{"compound": "interstitial H in a non-crystalline In-Si-Zn mixed oxide (In:Si:Zn = 3:1:2 by moles of metal)", "system": "Q = -1, H coordination: 1 × Zn at 1.62 Å, 2 × In at 1.98, 2.37 Å, H to nearest O: 2.50 Å", "method": "r²SCAN", "remark": "a learned potential made the glass; this method's wavenumbers just missed their lab check", "highest harmonic wavenumber of H [cm-1]": 1529, "Bader charge of H [e]": -0.47}
{"compound": "[MoO(NO3)(OH)2(H2O)2](aq)", "system": "distorted octahedral, doublet, ligand bound by 1 O; ligand, in any protonation state: nitrate", "method": "B3LYP-D4/C-PCM with no outer waters", "O-H bond length of the most positive H [Å]": 0.973, "zero-point energy [kJ/mol]": 249.4, "coordination number of Mo": 6}
{"compound": "4H-SiC", "system": "Si–F complex (Si_{C}–F_{C}), global-minimum configuration found for each charge state", "method": "HSE", "remark": "not checked against measurements", "lowest principal value of the elastic dipole (positive if it expands the crystal) (charge 0) [eV]": 8.7, "middle principal value of the elastic dipole (positive if it expands the crystal) (charge 0) [eV]": 31.3, "highest principal value of the elastic dipole (positive if it expands the crystal) (charge 0) [eV]": 47.6}
{"compound": "underdense amorphous InGaZnO4 of density 5.24 g/cm³", "system": "O atom (of a hydroxyl; neighbours Zn at 1.90 Å (which has 4 O), In at 2.14 Å (5 O); H at 0.972 Å; 0.97 Å from the defect) at interstitial H (charge +1; as a hydroxyl; nearest metals Zn at 2.5 Å, In at 2.7 Å, Zn at 3.0 Å, Zn at 3.1 Å and Ga at 3.4 Å)", "method": "r²SCAN with a full core hole", "remark": "such values missed their lab check; a learned potential made the glass; includes a lasting rearrangement of the glass", "shift of the onset of the O K-edge absorption (relative to the same atom without the defect) [eV]": 1.71, "shift of the centroid of the O K-edge absorption (relative to the same atom without the defect) [eV]": 0.72}
{"compound": "clean InP(110)", "system": "Mo atom (bonded to 6 F, and to P of the surface) of intact adsorbed MoF6, surface coverage 0.68 nm⁻²", "method": "r²SCAN on r²SCAN+rVV10 geometries", "remark": "less sure, as electrons probably drifted into a level that the hole pulls down", "Bader charge of Mo (with the core hole, counting its charge) [e]": 2.51, "adsorbate's gain of Bader electrons with the core hole (which overstates the charge transfer)": 1.02}
{"compound": "amorphous SiO2 with a free OH coverage of 1.4 per nm²", "system": "ligand transfer O* + SOBr2 → O-SOBr* + Br*, which hands Br to a top Si atom (originally bonded to 4 O), A = 1.45 nm² per surface cell", "method": "r²SCAN+rVV10", "remark": "one patch of a glass that a learned potential made; the site is in a strained three-membered ring; the surface is metastable, as it has a lower form", "Br-Si distance at the transition state (a bond that the reaction forms) [Å]": 2.43, "S-O distance at the transition state (a bond that the reaction forms) [Å]": 2.22, "S-Br distance at the transition state (a bond that the reaction breaks) [Å]": 2.45, "lower bound on the transition state's imaginary frequency [cm-1]": 160}
{"compound": "a-SiC:H (42 at.% H, Si40C44H60)", "system": "reaction Si-CH3 + CH3OH → Si-OCH3 + CH4 of one molecule with one Si-CH3 bond, one representative site: d(Si–C) = 1.86 Å, attacked Si neighbors 4 C, leaving C neighbors 3 H + 1 Si, ∠Si–C–X = 107°, 113°, 114° from this bond", "method": "r²SCAN+rVV10", "remark": "this method missed its lab check on reaction energies; the glass is a bond-switching model", "reaction energy (from the free gas and the empty glass, with the by-product removed to the gas, negative if favourable) [eV]": -1.31}
{"compound": "sapphire (Al2O3)", "system": "Y–Y complex (Y_{Al}–Y_{Al}), q = 0", "method": "r²SCAN", "remark": "such values missed their lab check", "initial-state O 1s binding-energy shift from the perfect crystal (one atom 3.3 Å from the defect's centre) [eV]": -0.28, "initial-state O 1s binding-energy shift from the perfect crystal (one atom 3.5 Å from the defect's centre) [eV]": -0.30, "initial-state O 1s binding-energy shift from the perfect crystal (one atom 3.6 Å from the defect's centre) [eV]": -0.28, "initial-state O 1s binding-energy shift from the perfect crystal (one atom 3.7 Å from the defect's centre) [eV]": 0.32, "initial-state O 1s binding-energy shift from the perfect crystal (one atom 4.0 Å from the defect's centre) [eV]": -0.29}
{"compound": "amorphous H12Si108 (a-Si:H, 10 at.% H)", "system": "reaction Si-H + NH3 → Si-NH2 + H2 of one molecule with one Si-H bond, at one 1.5 Å bond picked for a low transition state, with the attacked Si bonded to H at 1.50, Si at 2.32, Si at 2.36 and Si at 2.37 Å, and the leaving H to 1 Si, in the product", "method": "r²SCAN+rVV10", "remark": "a learned potential made the glass", "Bader charge of the attacked Si [e]": 0.96, "Bader charge of the molecule's N [e]": -1.60}
{"compound": "LaCl3 (10-10) surface", "system": "reaction La(HCOO)2* + Cl* + HCOOH(g) → La(HCOO)3* + HCl(g) at a top La atom (originally bonded to 8 Cl), A = 1.96 nm² per surface cell", "method": "HSE06-D3(BJ)//r²SCAN+rVV10", "remark": "not checked against measurements", "reaction energy of the ligand's uptake [eV]": 0.13}
{"compound": "the aqueous oxidation of the Si-Ge bond of Si(OH)2F-GeH3 (a cluster model of SiGe) by peracetic acid", "system": "3 further explicit waters, etchant at 1 mol/L, multistep oxidation", "method": "B3LYP-D4/C-PCM", "remark": "this method missed its lab check; ωB97M-V's barriers for Ge and SiGe are far above those from measured etch rates", "Gibbs energy rise at 25 °C (between the two points that set ωB97M-V's barrier) [kJ/mol]": 47.7}
{"compound": "hydrated F⁻ and NH4⁺ cleaving the Ge-Ge bond of GeH2(OH)-GeH3, a cluster model of Ge", "system": "associative reaction path, 1 M etchant as a preformed complex, 3 added explicit waters", "method": "PBE0-D3(BJ)/SMD//B3LYP-D4", "remark": "this method missed its lab check; ωB97M-V's barriers for Ge and SiGe are far above those from measured etch rates", "Gibbs energy barrier at 25 °C (largest rise from the reactants or any minimum reached first) [kJ/mol]": 120.0, "log10 of the Eyring rate per bond in s⁻¹ (25 °C, 1 mol/L of preassociated etchant)": -8.2}
{"compound": "CH3CH2O* on O-precovered Ru(0001), 9.8 O nm⁻²", "system": "lateral cell area: 1.02 nm²", "method": "optB88-vdW//rev-vdW-DF2", "remark": "the same calculation in rev-vdW-DF2 missed its lab check on clean surfaces", "formation energy (against CH4(g), H2O(g) and H2(g)) [eV]": 0.99, "change in adsorption energy from the clean surface (positive if weaker) [eV]": 0.37}
{"compound": "the gas-phase protolysis BBrF2 + HF → BF3 + HBr", "method": "ωB97M-V//ωB97X-D3(BJ)", "reaction enthalpy at 298 K [kJ/mol]": -78.9, "Gibbs energy of reaction at 100 °C and 1 bar [kJ/mol]": -76.0, "Gibbs energy of reaction at 200 °C and 1 bar [kJ/mol]": -75.0, "Gibbs energy of reaction at 300 °C and 1 bar [kJ/mol]": -74.0, "Gibbs energy of reaction at 400 °C and 1 bar [kJ/mol]": -72.9}
{"compound": "amorphous indium-zinc oxide (5:1 In:Zn)", "system": "O atom (bonded to 4 In at 2.10 to 2.33 Å), quenched structure 6, no defects", "method": "LAK on r²SCAN geometries", "remark": "such values missed their lab check; a learned potential made the glass", "quadrupole coupling C_Q of ¹⁷O [MHz]": 3.13}
{"compound": "ZrC", "space_group": "Fm-3m", "system": "K diffusion via vacancies, on the Zr sublattice, in a pair with one Zr vacancy", "method": "r²SCAN", "remark": "not checked against measurements; a lower path may be missing; activation energies built on it missed their lab check", "migration barrier (in all three dimensions) [eV]": 4.39, "top of the highest hop in which the guest moves (above the lowest guest-vacancy pair) [eV]": 4.39}
{"compound": "amorphous Si3N4 with NH2 and NH surface densities of 4.3 and 4.3 nm⁻²", "system": "etch step (*N)3Si(OH) + H2O(g) + H2O(g) → (*N)2Si(OH)2 + *NH + H2O(g) (H2O breaking the Si-N back bond, with a second H2O as the proton's relay), Si site with initial bond lengths Si-O 1.65 Å and Si-N 1.73, 1.78, 1.79 Å, breaking the 1.78 Å bond, 1.16 nm² cell", "method": "HSE06-D3(BJ)//r²SCAN+rVV10", "remark": "one patch of a glass that a learned potential made; one site of one small amorphous model; the surface is metastable, as it has a lower form", "theoretical gap of the thin slab with its surface states (before the step) [eV]": 4.40, "highest occupied level of the slab (before the step, relative to vacuum) [eV]": -5.23, "lowest unoccupied level of the slab (before the step, relative to vacuum) [eV]": -0.84, "theoretical gap of the thin slab with its surface states (at the transition state) [eV]": 4.36}
{"compound": "wurtzite GaN", "space_group": "P63mc", "system": "F–Al complex (F_{N}–Al_{Ga}), charge +1, spin 1/2, about Cs symmetry, nucleus: Ga with 3 N at 1.89 to 1.91 Å, 3.4 Å from the atom with the most spin, mean of 2 alike", "method": "PBEsol on HSE06 geometries", "remark": "this charge is never the stable one", "quadrupole coupling eQVzz/h of ⁶⁹Ga [MHz]": 77.2, "net spin on the atom (in its Voronoi cell) [electrons]": 0.059}
{"compound": "reaction of H3PO4 with ZrF3–OZr(OH)3 (model compound for ZrO2) that cleaves the Zr–O linkage in aqueous solution", "system": "1 M etchant, 3 more waters treated explicitly, bond from the metal to the incoming group forms first", "method": "r²SCAN-D4/SMD//B3LYP-D4", "remark": "this method missed its lab check; includes the metal's uptake of water; the metal may hold too few waters; forms with a further bridge, which can be much lower, were left out", "Gibbs energy of the fourth transition state relative to the separated reactants (Zr-O breaks, 25 °C) [kJ/mol]": -92.4, "Gibbs energy of the product complex relative to the separated reactants (25 °C) [kJ/mol]": -102.6}
{"compound": "initially bare rutile SnO2(110) surface at HBr coverage of 3.1 nm⁻²", "system": "removal of one surface atom as SnBr4(g), A = 1.29 nm² per surface cell", "method": "RPBE//r²SCAN+rVV10", "remark": "not checked against measurements; an upper bound; sensitive to the slab's thickness", "removal energy (at the easiest site found, with any ligands taken from the surface) [eV]": 3.51}
{"compound": "a-In–Ga–Zn–O with cation ratio In:Ga:Zn = 3:1:1", "system": "O atom (bonded to 2 In and 2 Zn; 3.46 Å from the defect) at an O vacancy (charge +2; the missing O was bonded to 2 In and 2 Zn; nearest metals In at 2.0 Å, In at 2.2 Å, Zn at 2.6 Å, Zn at 2.9 Å and Zn at 3.1 Å)", "method": "HSE06 on r²SCAN geometries", "remark": "such values missed their lab check; a learned potential made the glass; includes a lasting rearrangement of the glass", "quadrupole coupling C_Q of ¹⁷O [MHz]": -2.30}
{"compound": "MoP", "space_group": "P-6m2", "system": "freestanding 0.65 nm (11-20) film, 4-atomic-layer slab, ordered H adsorption on the top side at a coverage of 5.6 × 10¹⁴ atoms/cm², conduction along [0001] at 300 K", "method": "RPBE on rescaled r²SCAN geometries", "remark": "not checked against measurements; functionals differ widely on its moments", "ballistic conductance per width [G₀/nm]": 4.63, "ballistic conductance per cross-sectional area [×10¹⁵ S/m²]": 0.551, "ratio to the bulk's ballistic conductance per area": 0.748, "ratio to the bulk's conductivity (at the same constant relaxation time)": 0.409, "share of the ballistic conductance in the majority spin channel [%]": 48, "ratio to the clean film's ballistic conductance (along the same crystal direction)": 0.855}
{"compound": "amorphous In-Ga-Zn oxide (In:Ga:Zn = 3:2:1)", "system": "O atom (bonded to 2 In, 1 Ga and 1 Zn; 3.42 Å from the defect) at an O vacancy (charge 0; the missing O was bonded to 2 In, 1 Ga and 1 Zn; nearest metals In at 1.7 Å, Ga at 1.8 Å, Zn at 2.2 Å, In at 2.4 Å and In at 3.4 Å)", "method": "HSE06 on r²SCAN geometries", "remark": "such values missed their lab check; a learned potential made the glass", "quadrupole coupling C_Q of ¹⁷O [MHz]": 1.62}
{"compound": "Ta2Si", "space_group": "I4/mcm", "system": "freestanding 0.41 nm (100) film, 4 atomic layers, Si-terminated on both sides, T = 300 K, transport along [010]", "method": "r²SCAN", "remark": "not checked against measurements", "ballistic conductance per width (Fermi level shifted by -0.2 eV) [G₀/nm]": 2.68, "ballistic conductance per width (Fermi level shifted by -0.1 eV) [G₀/nm]": 2.37, "ballistic conductance per width (Fermi level shifted by +0.1 eV) [G₀/nm]": 2.49, "ballistic conductance per width (Fermi level shifted by +0.2 eV) [G₀/nm]": 2.63}
{"compound": "gaseous V(NHMe)4⁺", "system": "singlet, cation of: tetrakis(methylamido)vanadium", "method": "ωB97X-D3(BJ)", "shortest V-N distance (center to ligand) [Å]": 1.772, "longest V-N distance (center to ligand) [Å]": 1.797, "smallest N-V-N angle [degrees]": 106, "largest N-V-N angle [degrees]": 115}
{"compound": "(Be, Ge)-codoped w-GaN with Be on 12.5% and Ge on 12.5% of cation sites", "system": "relaxed lattice parameters and positions (zero stress), one Ga36Be6Ge6N48 SQS, no configurational averaging", "method": "r²SCAN", "remark": "not checked against measurements", "longitudinal sound speed along c at open circuit [km/s]": 8.20}
{"compound": "CdS", "space_group": "P63mc", "system": "wurtzite structure, in tension along [10-10], other stresses relaxed", "method": "r²SCAN", "remark": "this method missed its lab check; the crystal gives way abruptly", "ideal tensile strength (first peak of the true stress) [GPa]": 9.42}
{"compound": "pristine platinum (111) substrate", "system": "surface Pt atom (bonded to 9 Pt, and to C of the adsorbate; 0.1 Å above the adsorbate-free surface's top heavy atom; one of 2 alike) beside the adsorbed product of the step Ni(CO)4 → Ni(CO)3* + CO*, surface coverage 0.94 nm⁻²", "method": "r²SCAN+rVV10", "remark": "the program warned about the relaxation's electronic state; the product may have lower forms", "shortest bond length Pt-Pt [Å]": 2.69, "longest bond length Pt-Pt [Å]": 2.87, "bond length Pt-C (to the adsorbate) [Å]": 2.08}
{"compound": "bare Ge(111)-(2×2) surface with adatoms", "system": "reaction Al(CH3)3(g) → Al(CH3)2* + CH3* (dissociative adsorption; Al(CH3)2 goes to the Ge rest atom and CH3 to the Ge adatom) at an adatom and the nearest rest atom (bare Ge and bare Ge), lateral cell area of 1.66 nm²", "method": "RPBE//r²SCAN+rVV10", "remark": "not checked against measurements", "adsorption energy before reaction (negative if bound) [eV]": -0.09, "reaction energy (from the separated reactants to the product) [eV]": -0.30}
{"compound": "the reaction (CH3)2NNH2* → CH3N(CH2)NH2* + H* on Mo(110) precovered with 2.3 (Cp) per nm²", "system": "1.75 nm² cell", "method": "rev-vdW-DF2", "remark": "this method missed its lab check on clean surfaces' barriers; the clean surface's cell may differ in width", "energy of the transition state less that on the clean surface, both relative to the gas [eV]": 0.56}
{"compound": "elementary step SiCl3CH3* → CH3* + SiCl3* over Mo/Si-terminated MoSi2(110) (tetragonal phase)", "method": "r²SCAN+rVV10//rev-vdW-DF2", "remark": "the same calculation in rev-vdW-DF2 missed its lab check; DFT didn't follow the whole path", "activation barrier from the adsorbed reactant [eV]": 1.70, "energy of the transition state relative to the gas-phase reactant [eV]": 0.14}
{"compound": "Ca-substituted wurtzite ZnS (33.3% cation-site substitution)", "system": "relaxed lattice parameters and positions (zero stress), one Zn32Ca16S48 SQS, no configurational averaging", "method": "HSE", "remark": "this method missed its lab check", "theoretical band gap (counting any defect levels) [eV]": 3.4}